Computed values

With AM05, we obtain for TiPb2S4Se2 (P-3m1) (remark: doubtful: it includes the strain energy of another functional's geometry) a formation energy of -0.37 eV/atom.
Calculations on monoclinic GeN$_{8}$Si$_{5}$ (Pm) with LDA (remark: doubtful: it includes the strain energy of another functional's geometry) yield a formation energy of -1.30 eV/atom.
With PBEsol, we obtain for tetragonal PdSe (P4$_{2}$/m) (remark: doubtful: it includes the strain energy of another functional's geometry) a formation energy of -0.30 eV/atom.
With RPBE, we obtain for cubic Al$_{2}$LaO$_{6}$Sc (Fm$\bar{3}$m) a formation energy of -2.80 eV/atom.
Calculations on Mn2PbP2 (P63/mmc) with LDA (remark: doubtful: it includes the strain energy of another functional's geometry) yield a formation energy of 0.07 eV/atom.
Calculations on monoclinic B$_{8}$CrMn (P2/m) with LAK (remark: doubtful: it includes the strain energy of another functional's geometry) yield a formation energy of -0.12 eV/atom.
With PBEsol, we obtain for tetragonal Ag$_{2}$AlInTe$_{4}$ (I$\bar{4}$) a formation energy of -0.26 eV/atom.
With MACE-MPA-0 (machine-learned potential), we obtain for Zn4SSeTe2 (Pm) a formation energy of -0.59 eV/atom.